TiV2H (space group P4/nmm, tetragonal) by r2SCAN -> formation enthalpy -0.2 eV atom⁻¹
Zn2FeTaO6 (space group R3, rhombohedral) by r2SCAN+U -> magnetic moment 0.0 μB per atom